Computed values

ruthenium platinum cobalt germanide RuPt2CoGe2 [P-6m2]; LDA; density of states N(E) averaged over approximately EF ± 0.2 eV 0.787 states/eV per atom
LaNiGe [P63/mmc]; PBEsol; density of states N(E) averaged over approximately EF ± 0.2 eV 1.022 states/eV per atom
intermetallic YRu2Hg3 [P6/mmm], on the lattice of YRu2Zn3; PBEsol; density of states N(E) averaged over approximately EF ± 0.2 eV 1.139 states/eV per atom; modulus of rigidity (Hill average) 91.67 GPa; Hill Young's modulus EH 252.8 GPa; C11 426.5 GPa; C12 300.3 GPa; C13 282.9 GPa
WCuNi6 [P4/mmm]; r2SCAN-L; density of states N(E) averaged over approximately EF ± 0.2 eV 0.767 states/eV per atom